Calculated properties

| Formula | Space group | Method | Result |
|---|---|---|---|
| WV$_{2}$B$_{6}$ | P6/mmm, No. 191 | PET-OMAD-S (machine-learned potential) | Hill-averaged shear modulus G$_{H}$ 177.6 GPa; VRH Young's modulus 437.6 GPa; C$_{11}$ 557.5 GPa; C$_{12}$ 80.05 GPa; C$_{13}$ 208.1 GPa; C$_{33}$ 354.4 GPa |
| SnSi$_{8}$C | R3m, No. 160 | PET-OMat-S (machine-learned potential) | Hill-averaged shear modulus G$_{H}$ 41.43 GPa; VRH Young's modulus 106.1 GPa; C$_{11}$ 126.7 GPa; C$_{12}$ 44.56 GPa; C$_{13}$ 53.35 GPa; C$_{33}$ 183.8 GPa |
| Ga$_{5}$PAs$_{2}$Sb$_{2}$ | Imm2, No. 44 | DFT-PBEsol | Hill-averaged shear modulus G$_{H}$ 37.85 GPa; VRH Young's modulus 94.59 GPa; Poisson's ratio (Voigt–Reuss–Hill average) 0.249; empirical Vickers hardness estimate 5.716 GPa; longitudinal sound velocity v$_{l}$ (polycrystalline) 4.638 km s⁻¹; polycrystalline transverse sound velocity 2.680 km s⁻¹ |
| ZrVAg | P4/nmm | PET-OMAD-S (machine-learned potential) | Hill-averaged shear modulus G$_{H}$ 20.70 GPa; VRH Young's modulus 58.60 GPa; C$_{11}$ 155.1 GPa; C$_{12}$ 81.78 GPa; C$_{13}$ 110.8 GPa; C$_{33}$ 125.6 GPa |
| Ca$_{2}$O$_{2}$BrCl | C2/m, No. 12 | HSE06+D3(BJ) | Hill-averaged shear modulus G$_{H}$ 13.39 GPa; VRH Young's modulus 35.25 GPa; Γ-point frequency of the computational cell's topmost phonon branch 957.6 cm-1; energy relative to the composition-weighted average of CaOCl and CaOBr in their C2/m forms -0.516 meV per atom; Poisson's ratio (Voigt–Reuss–Hill average) 0.317 |
| Ag2TeI6 | P-31m | MACE-MPA-0+D3(BJ) (machine-learned potential) | Hill-averaged shear modulus G$_{H}$ 6.10 GPa; VRH Young's modulus 15.93 GPa; C$_{11}$ 29.35 GPa; C$_{12}$ 12.52 GPa; C$_{13}$ 6.57 GPa; C$_{33}$ 18.70 GPa |
| ZrZnGe$_{2}$ | P4/nmm, No. 129 | SevenNet-l3i5 (machine-learned potential) | Hill-averaged shear modulus G$_{H}$ 36.05 GPa; VRH Young's modulus 97.48 GPa; C$_{11}$ 164.3 GPa; C$_{12}$ 111.2 GPa; C$_{13}$ 74.78 GPa; C$_{33}$ 148.6 GPa |
| TiSi$_{3}$C$_{4}$ | P3m1, No. 156 | PET-OMat-S (machine-learned potential) | Hill-averaged shear modulus G$_{H}$ 104.6 GPa; VRH Young's modulus 264.7 GPa; C$_{11}$ 392.9 GPa; C$_{12}$ 101.3 GPa; C$_{13}$ 69.84 GPa; C$_{33}$ 426.6 GPa |